MgPt4PdSb [P4/mmm]
functional: DFT (r2SCAN)
mean atomic volume: 17 Å³ per atom

Mg1 Si4 Y2 Zn3 [Fmmm, #69]
functional: DFT (r2SCAN)
mean atomic volume: 18 Å³ per atom